LaYAl2O6 in P4/mmm, +1.6% uniaxial strain along [001]
functional: r2SCAN meta-GGA
computed bandgap energy: 3.47 eV